Simulation summary

With DFT-r2SCAN, we obtain for As on Si's site at the Si core of the basal 90° Shockley partial in SiC (P63mc) (4H polytype, Burgers vector 1/3⟨1-100⟩, line along ⟨11-20⟩, glide plane (0001), core structure: glide set, with the single-period reconstruction, one defect per 12.3 Å of line) a shortest bond length of As at the dislocation core in the +1 charge state of 1.92 Å, a Löwdin charge on As at the dislocation core in charge state +1 of 0.76 e, a distance r from the core center, most stable site, charge state +1 of 1.3 Å and an excess Voronoi volume, in the undecorated dislocation core, of the lowest-energy site for defect charge +1 of 13.2 %.